Crystal; Symmetry; System; Method; Result
potassium chromium oxide KCrO2; #194; -; r²SCAN+U; incompressibility 128 GPa
wadeite (K2ZrSi3O9); -; (10-10)-oriented surface; r²SCAN; ionization potential (IP) 6.55 eV
indium bismuth telluride In2BiTe; #123; -; r²SCAN+rVV10; mean atomic volume 29.8 Å³/atom
hafnium selenide Hf2Se; #194; (0001)-oriented surface; RPBE; H adsorption energy (RPBE) -1.00 eV
Rb2AgIn7; P-4m2; (201) surface; r²SCAN; specific surface energy 0.46 J m⁻²
Sb3AsTe6; #11; Na at an interstitial site; the study of a defect (r²SCAN+rVV10, against HSE06's band edges); "defect formation enthalpy at mid-gap E_F under the growth conditions most favourable to the defect 0.55 eV; ΔE_f of the interstitial (E_F at mid-gap, μ of the pure element) -1.30 eV"
spinel MnCr2S4; -; -; r²SCAN; incompressibility 88 GPa
HfMoAl6 intermetallic; #123; (113)-oriented surface; r²SCAN; specific surface energy 1.75 J m⁻²
Ga3Ti9N6H; P-31m; no spin; r²SCAN; "volumetric mass density 5.64 g/cm^3; E_coh per atom 5.73 eV/atom; density of states at the Fermi energy 0.43 per eV per atom"
Mn2Ga3 intermetallic; #83; (121)-oriented surface; r²SCAN; "E_ad of H using r²SCAN -0.10 eV; E_ad of N using r²SCAN 0.17 eV; r²SCAN adsorption energy difference ΔE_H* − ΔE_N* -0.27 eV"
3R-ZrCl2; -; -; r²SCAN+rVV10; net spin moment 0.00 μ_B/atom
In36OsTe17Se18; #8; -; r²SCAN+rVV10; net spin moment 0.00 μ_B/atom